First-principles data

[r²SCAN] MgIn2Ga6 (P6/mmm): 4p orbital population per Ga atom (occupied states) = 2.2, centroid of the occupied Ga 4p PDOS (E_F = 0) = -3.63 eV
[r²SCAN] MgZr2Pd3 (P4/mmm): 4d orbital population per Zr atom (occupied states) = 2.9, centroid of the occupied Zr 4d PDOS (E_F = 0) = -2.58 eV, 4d orbital population per Pd atom (occupied states) = 9.3, centroid of the occupied Pd 4d PDOS (E_F = 0) = -3.75 eV